At the optB88-vdW//rev-vdW-DF2 level, AlBr3 on Mo(111) (remark: the same calculation in rev-vdW-DF2 missed its lab check on binding energies; some starts fell apart, so it may be short-lived) shows a harmonic free energy of adsorption at 10 Pa (200 °C) of -2.78 eV, a harmonic free energy of adsorption at 10 Pa (300 °C) of -2.52 eV and a harmonic free energy of adsorption at 10 Pa (400 °C) of -2.26 eV.
At the optB88-vdW//rev-vdW-DF2 level, SiF2 adsorbed on Ru(0001) (remark: the same calculation in rev-vdW-DF2 missed its lab check on binding energies) shows a harmonic free energy of adsorption at 10 Pa (200 °C) of -1.43 eV, a harmonic free energy of adsorption at 10 Pa (300 °C) of -1.18 eV and a harmonic free energy of adsorption at 10 Pa (400 °C) of -0.94 eV.